r²SCAN+D4 gives Bi incorporated on the Te sublattice in AgIn<sub>3</sub>Sb<sub>2</sub>Te<sub>2</sub> [P-4m2] (x_Bi = 25%) a theoretical HOMO-LUMO gap of 0.000 eV.
r²SCAN0 predicts that a neutral O monovacancy (site 3 of 8) in HfTiSi<sub>2</sub>O<sub>8</sub> [Cm] (supercell of 36 atoms) has a theoretical HOMO-LUMO gap of 2.037 eV and a cell spin magnetic moment of 2 μ_B.
r²SCAN+D3(BJ)-ATM predicts that Te incorporated on the As sublattice in AgIn<sub>3</sub>As<sub>2</sub>Se<sub>2</sub> [P-4m2] (1 out of 8) has a theoretical HOMO-LUMO gap of 0.000 eV.
PBEsol predicts that Cd incorporated on the In sublattice (site 2 of 2) in In<sub>4</sub>Al<sub>3</sub>Sb<sub>7</sub> [Imm2] (1 out of 8) has a theoretical HOMO-LUMO gap of 0.000 eV.
HSE06 predicts that Rh incorporated on the Ge sublattice in cristobalite-type germanium(IV) oxide [P4<sub>1</sub>2<sub>1</sub>2] (1 out of 8) has a theoretical HOMO-LUMO gap of 2.377 eV, a cell spin magnetic moment of 1 μ_B and a maximum local spin moment of 0.657 μ_B.
HSE06 predicts that Ag substituting for Ge (6-fold site) in Al6Ge5 [R-3c] (1 in 20) has a theoretical HOMO-LUMO gap of 0.000 eV.
HSE06 predicts that a neutral N monovacancy (site 3 of 5) in In<sub>6</sub>N<sub>5</sub>As [P3m1] (supercell of 36 atoms) has a theoretical HOMO-LUMO gap of 0.000 eV.
PBEsol gives P incorporated on the In sublattice in w-indium mononitride (1 out of 24) a theoretical HOMO-LUMO gap of 0.000 eV.
LC-ωPBE gives a Na_Ba center in RuLaBa2O6 [P-1, triclinic] (1-in-6 replacement) (remark: not the ground state) a theoretical HOMO-LUMO gap of 5.300 eV, a cell spin magnetic moment of 10 μ_B and a maximum local spin moment of 1.968 μ_B.
RS-DDH predicts that Zn substituting for Tl (next to 2 At and 4 Br) in Tl4Br3At [Cmmm] (1 in 16) has a theoretical HOMO-LUMO gap of 1.325 eV, a cell spin magnetic moment of 1 μ_B and a maximum local spin moment of 0.395 μ_B.
GAM predicts that P incorporated on the O sublattice (1-fold site) in Bi<sub>2</sub>TiO<sub>5</sub> [Cmc2<sub>1</sub>] (1 out of 20) has a theoretical HOMO-LUMO gap of 0.659 eV.
N12 predicts that N incorporated on the C sublattice in GeSiCSn [I2<sub>1</sub>2<sub>1</sub>2<sub>1</sub>] (1 out of 8) has a theoretical HOMO-LUMO gap of 0.000 eV.
r²SCAN+D4 predicts that HCuOF [P2<sub>1</sub>/c] has a theoretical HOMO-LUMO gap of 1.488 eV.
r2SCAN gives P incorporated on the O sublattice (site 2 of 4) in ScCu<sub>4</sub>In<sub>3</sub>O<sub>8</sub> [P2/m] (1 out of 16) a theoretical HOMO-LUMO gap of 0.000 eV.
DD-r²SCANH predicts that Se incorporated on the Br sublattice (site 1 of 2) in Tl<sub>2</sub>ReBr<sub>6</sub> [C2/m] (1 out of 24) (remark: not the ground state) has a theoretical HOMO-LUMO gap of 1.602 eV, a cell spin magnetic moment of 9 μ_B and a maximum local spin moment of 2.653 μ_B.
HSE06 gives Pb incorporated on the As sublattice in cadmium diarsenide (CdAs<sub>2</sub>) [I4<sub>1</sub>22] (1 out of 16) (remark: doubtful: a hybrid seldom loses a moment, so this one has probably kept a false state from its start) a theoretical HOMO-LUMO gap of 0.000 eV, a cell spin magnetic moment of 0.000 μ_B and a maximum local spin moment of 0.000 μ_B.
r²SCAN-L gives a nanosheet of CoTeS a theoretical HOMO-LUMO gap of 0.000 eV.
r²SCAN+D3(BJ)-ATM predicts that Ta<sub>7</sub>NbC<sub>4</sub> [P3m1] has a theoretical HOMO-LUMO gap of 0.000 eV.
rev-vdW-DF2 predicts that In<sub>2</sub>PSb [Pm] has a theoretical HOMO-LUMO gap of 0.000 eV.
HSE06 predicts that a neutral F interstitial in Ca<sub>2</sub>CrPO<sub>7</sub> [Cm] (supercell of 33 atoms) has a theoretical HOMO-LUMO gap of 1.214 eV, a cell spin magnetic moment of 2 μ_B and a maximum local spin moment of 0.967 μ_B.
HSE06 predicts that Sb incorporated on the Te sublattice in Li<sub>2</sub>BaSiTe<sub>4</sub> [I-42m] (1 out of 16) has a theoretical HOMO-LUMO gap of 0.766 eV, a cell spin magnetic moment of 1 μ_B and a maximum local spin moment of 0.275 μ_B.
PBEsol gives Ti incorporated on the Bi sublattice in BaCuBiTe<sub>3</sub> [P-1] (1 out of 6) a theoretical HOMO-LUMO gap of 0.106 eV.
RS-DDH gives Te incorporated on the I sublattice (site 1 of 2) in CsRb<sub>2</sub>YI<sub>6</sub> [R3] (1 out of 18) a theoretical HOMO-LUMO gap of 2.919 eV, a cell spin magnetic moment of 1 μ_B and a maximum local spin moment of 0.603 μ_B.
PBEsol predicts that B incorporated on the S sublattice in Pd<sub>3</sub>AgS<sub>4</sub> [P4<sub>2</sub>/m] (1 out of 16) has a theoretical HOMO-LUMO gap of 0.000 eV.